Simulation summary

Ti3NiAl2C (Fd-3m), He(i)
functional: r²SCAN
remark: in a cell of 28 atoms
E_b of one added He atom: -2.28 eV
ΔV on adding one He atom: 2.1 Å3

ordered MgTe0.75S0.25 (Pmm2), He(i)
functional: r²SCAN
E_b of one added He atom: -0.38 eV
ΔV on adding one He atom: 4.2 Å3
change in the cell's net magnetic moment due to a single helium interstitial: 0.00 Bohr magnetons

Rh4GeAs3 (Pm), He(i)
functional: r²SCAN
E_b of one added He atom: -2.61 eV
ΔV on adding one He atom: 6.2 Å3
change in the cell's net magnetic moment due to a single helium interstitial: 0.00 Bohr magnetons

Pt3Ag2 (R-3m), He(i)
functional: r²SCAN
E_b of one added He atom: -3.72 eV
ΔV on adding one He atom: 9.7 Å3
change in the cell's net magnetic moment due to a single helium interstitial: 0.00 Bohr magnetons